First-principles data

When Ti5WC3N3 (P4mm) is calculated with GGA-PBEsol, the calculated band gap is 0.00 eV.

We ran r2SCAN+D3(BJ) on ZrSnS2Te2 (P3m1) (+1.5% uniaxial strain along [11-20], other dimensions held) and found that its calculated band gap is 0.00 eV.